[r²SCAN] In-Ga-Zn oxide (amorphous, 3:2:1 metal atomic ratio), O atom (bonded to 3 In; 3.24 Å from the defect) at interstitial H (charge -1; as a hydroxyl; nearest metals Ga at 2.6 Å, Ga at 2.6 Å, In at 2.6 Å, Ga at 2.6 Å and In at 2.7 Å) (remark: not checked against measurements; a learned potential made the glass; it may ionize in a larger cell; metals trap two of the electrons, and in HSE06 such forms are almost never as stable as charge +1; without the cell's charged background, about 0.2 eV higher per unit of positive charge; with the core hole its sign may differ): initial-state contribution to the O 1s binding energy shift from the average over O atoms in the defect-free film = -0.54 eV, initial-state contribution to the O 1s binding energy shift, referenced to the same atom with no defect present = -0.17 eV
[r²SCAN] a-InGaO (In:Ga = 1:1), O atom (bonded to 2 In and 1 Ga; 2.90 Å from the defect) at an O vacancy (charge 0; the missing O was bonded to 2 In and 2 Ga; nearest metals In at 2.0 Å, Ga at 2.0 Å, Ga at 2.4 Å, In at 2.9 Å and In at 3.4 Å) (remark: not checked against measurements; a learned potential made the glass; with the core hole its sign may differ): initial-state contribution to the O 1s binding energy shift from the average over O atoms in the defect-free film = -0.36 eV, initial-state contribution to the O 1s binding energy shift, referenced to the same atom with no defect present = 0.48 eV
[r²SCAN] In-Ga-Zn oxide (amorphous, 1:4:1 metal atomic ratio), O atom (of a hydroxyl; neighbours Ga at 2.08 Å (which has 5 O), In at 2.18 Å (5 O), In at 2.38 Å (6 O); H at 0.989 Å; 0.99 Å from the defect) at interstitial H (charge +1; as a hydroxyl; nearest metals Ga at 2.4 Å, Zn at 2.5 Å, In at 2.6 Å, In at 2.8 Å and Zn at 3.4 Å) (remark: not checked against measurements; a learned potential made the glass; without the cell's charged background, about 0.2 eV higher per unit of positive charge; with the core hole its sign may differ): initial-state contribution to the O 1s binding energy shift from the average over O atoms in the defect-free film = 1.22 eV, initial-state contribution to the O 1s binding energy shift, referenced to the same atom with no defect present = 1.77 eV
[r²SCAN] In-Ga-Zn oxide (amorphous, 1:2:1 metal atomic ratio), O atom (bonded to 1 In, 1 Ga and 1 Zn; 3.26 Å from the defect) at an O vacancy with one H 3.9 Å away (charge -1; as H on metal; the missing O was bonded to 1 In and 2 Ga; the metals nearest to the vacant site are In at 1.4 Å, Ga at 1.7 Å, Zn at 2.2 Å, Ga at 2.8 Å and Zn at 3.6 Å) (remark: not checked against measurements; a learned potential made the glass; metals trap two of the electrons, and in HSE06 such forms are almost never as stable as charge +1; without the cell's charged background, about 0.2 eV higher per unit of positive charge; with the core hole its sign may differ): initial-state contribution to the O 1s binding energy shift from the average over O atoms in the defect-free film = -0.69 eV, initial-state contribution to the O 1s binding energy shift, referenced to the same atom with no defect present = -0.26 eV
[r²SCAN] amorphous Ga-Zn oxide (Ga:Zn = 1:5), O atom (bonded to 4 Zn; 3.14 Å from the defect) at an O vacancy (charge 0; the missing O was bonded to 1 Ga and 3 Zn; nearest metals Ga at 1.5 Å, Zn at 1.6 Å, Zn at 2.7 Å, Zn at 2.8 Å and Zn at 3.1 Å) (remark: not checked against measurements; a learned potential made the glass; with the core hole its sign may differ): initial-state contribution to the O 1s binding energy shift from the average over O atoms in the defect-free film = 0.50 eV, initial-state contribution to the O 1s binding energy shift, referenced to the same atom with no defect present = -0.04 eV
[r²SCAN] a-InGaO (In:Ga = 1:2), O atom (bonded to 1 In and 2 Ga; 3.10 Å from the defect) at an O vacancy (charge +2; the missing O was bonded to 3 Ga; nearest metals Ga at 1.8 Å, Ga at 2.1 Å, Ga at 2.8 Å, In at 3.1 Å and Ga at 3.5 Å) (remark: not checked against measurements; a learned potential made the glass; without the cell's charged background, about 0.2 eV higher per unit of positive charge; with the core hole its sign may differ): initial-state contribution to the O 1s binding energy shift from the average over O atoms in the defect-free film = -0.38 eV, initial-state contribution to the O 1s binding energy shift, referenced to the same atom with no defect present = -0.16 eV
[r²SCAN] a-InGaO (In:Ga = 1:5), O atom (bonded to 3 In and 1 Ga; 3.18 Å from the defect) at an O vacancy holding two H (charge +2; as one H on metal and a hydroxyl; the missing O was bonded to 3 Ga; nearest metals Ga at 1.9 Å, Ga at 2.2 Å, Ga at 2.3 Å, In at 3.5 Å and Ga at 3.7 Å) (remark: not checked against measurements; a learned potential made the glass; without the cell's charged background, about 0.2 eV higher per unit of positive charge; with the core hole its sign may differ): initial-state contribution to the O 1s binding energy shift from the average over O atoms in the defect-free film = 0.94 eV, initial-state contribution to the O 1s binding energy shift, referenced to the same atom with no defect present = 0.00 eV
[r²SCAN] a-InZnO (In:Zn = 1:2), O atom (bonded to 1 In and 3 Zn; 2.98 Å from the defect) at an O vacancy holding one H (charge +1; as H on metal; the missing O was bonded to 2 In and 2 Zn; nearest metals Zn at 2.0 Å, In at 2.1 Å, Zn at 2.1 Å, In at 2.5 Å and Zn at 2.9 Å) (remark: not checked against measurements; a learned potential made the glass; without the cell's charged background, about 0.2 eV higher per unit of positive charge; with the core hole its sign may differ): initial-state contribution to the O 1s binding energy shift from the average over O atoms in the defect-free film = 0.20 eV, initial-state contribution to the O 1s binding energy shift, referenced to the same atom with no defect present = -0.07 eV
[r²SCAN] In-Ga-Zn oxide (amorphous, 2:1:3 metal atomic ratio), O atom (bonded to 2 In and 1 Zn; 3.77 Å from the defect) at two interstitial H from a split H2 (charge 0; as one H on metal and a hydroxyl; the metals nearest to either H are Zn at 1.7 Å, Zn at 1.8 Å, Zn at 2.2 Å, In at 2.6 Å and In at 2.8 Å) (remark: not checked against measurements; a learned potential made the glass; with the core hole its sign may differ): initial-state contribution to the O 1s binding energy shift from the average over O atoms in the defect-free film = -0.76 eV, initial-state contribution to the O 1s binding energy shift, referenced to the same atom with no defect present = 0.11 eV
[r²SCAN] amorphous In-Ga-Zn oxide (In:Ga:Zn = 2:3:1), O atom (bonded to 2 Ga and 1 Zn; 3.40 Å from the defect) at interstitial H (charge -1; as a hydroxyl; nearest metals Ga at 2.5 Å, In at 2.6 Å, In at 2.7 Å, In at 3.0 Å and In at 3.2 Å) (remark: not checked against measurements; a learned potential made the glass; it may ionize in a larger cell; metals trap two of the electrons, and in HSE06 such forms are almost never as stable as charge +1; without the cell's charged background, about 0.2 eV higher per unit of positive charge; with the core hole its sign may differ): initial-state contribution to the O 1s binding energy shift from the average over O atoms in the defect-free film = -0.10 eV, initial-state contribution to the O 1s binding energy shift, referenced to the same atom with no defect present = 0.00 eV
[r²SCAN] a-GaZnO (Ga:Zn = 5:1), O atom (bonded to 3 Ga; 3.36 Å from the defect) at interstitial H (charge -1; as a hydroxyl; nearest metals Zn at 2.3 Å, Ga at 2.3 Å, Ga at 2.4 Å, Ga at 2.7 Å and Ga at 3.0 Å) (remark: not checked against measurements; a learned potential made the glass; metals trap two of the electrons; includes a lasting rearrangement of the glass; without the cell's charged background, about 0.2 eV higher per unit of positive charge; with the core hole its sign may differ): initial-state contribution to the O 1s binding energy shift from the average over O atoms in the defect-free film = 0.30 eV, initial-state contribution to the O 1s binding energy shift, referenced to the same atom with no defect present = 0.05 eV
[r²SCAN] amorphous In-Zn oxide (In:Zn = 5:1), O atom (bonded to 4 In; 3.16 Å from the defect) at an O vacancy holding one H (charge -1; as H on metal; the missing O was bonded to 3 In; nearest metals In at 1.7 Å, In at 2.0 Å, In at 2.3 Å, In at 2.9 Å and Zn at 3.4 Å) (remark: not checked against measurements; a learned potential made the glass; the structure isn't a minimum in HSE06; it may ionize in a larger cell; metals trap two of the electrons, and in HSE06 such forms are almost never as stable as charge +1; without the cell's charged background, about 0.2 eV higher per unit of positive charge; with the core hole its sign may differ): initial-state contribution to the O 1s binding energy shift from the average over O atoms in the defect-free film = -0.49 eV, initial-state contribution to the O 1s binding energy shift, referenced to the same atom with no defect present = -0.41 eV
[r²SCAN] a-InZnO (In:Zn = 1:3), O atom (of a hydroxyl; neighbours Zn at 2.04 Å (which has 4 O), Zn at 2.14 Å (5 O), In at 2.21 Å (6 O); H at 1.015 Å; 1.01 Å from the defect) at interstitial H (charge -1; as a hydroxyl; nearest metals Zn at 2.3 Å, Zn at 2.5 Å, Zn at 2.7 Å, In at 2.7 Å and In at 2.7 Å) (remark: not checked against measurements; a learned potential made the glass; it may ionize in a larger cell; metals trap two of the electrons, and in HSE06 such forms are almost never as stable as charge +1; without the cell's charged background, about 0.2 eV higher per unit of positive charge; with the core hole its sign may differ): initial-state contribution to the O 1s binding energy shift from the average over O atoms in the defect-free film = 0.33 eV, initial-state contribution to the O 1s binding energy shift, referenced to the same atom with no defect present = 0.09 eV
[r²SCAN] amorphous Ga2O3, O atom (neighbours Ga at 1.85 Å (which has 4 O), Ga at 1.92 Å (5 O), Ga at 1.95 Å (5 O)), defect-free, quenched sample 8 (remark: not checked against measurements; a learned potential made the glass): initial-state contribution to the O 1s binding energy shift from the average over O atoms in the defect-free film = -0.19 eV
[r²SCAN] InGaZnO4 (amorphous, low density, 4.75 g/cm³), O atom (bonded to 1 In and 2 Ga; 3.21 Å from the defect) at an O vacancy holding two H (charge 0; as two H on metals; the missing O was bonded to 1 In and 3 Zn; nearest metals Zn at 1.8 Å, In at 1.9 Å, Zn at 2.0 Å, Zn at 3.2 Å and Zn at 3.2 Å) (remark: not checked against measurements; a learned potential made the glass; includes a lasting rearrangement of the glass; with the core hole its sign may differ): initial-state contribution to the O 1s binding energy shift from the average over O atoms in the defect-free film = 0.44 eV, initial-state contribution to the O 1s binding energy shift, referenced to the same atom with no defect present = 0.10 eV
[r²SCAN] amorphous Ga-Zn oxide (Ga:Zn = 1:2), O atom (bonded to 1 Ga and 2 Zn; 2.83 Å from the defect) at interstitial H (charge -1; as H on metal; nearest metals Zn at 1.7 Å, Ga at 1.7 Å, Ga at 2.7 Å, Zn at 2.8 Å and Zn at 3.1 Å) (remark: not checked against measurements; a learned potential made the glass; usually not the lowest form at this charge; without the cell's charged background, about 0.2 eV higher per unit of positive charge; with the core hole its sign may differ): initial-state contribution to the O 1s binding energy shift from the average over O atoms in the defect-free film = 0.22 eV, initial-state contribution to the O 1s binding energy shift, referenced to the same atom with no defect present = -0.01 eV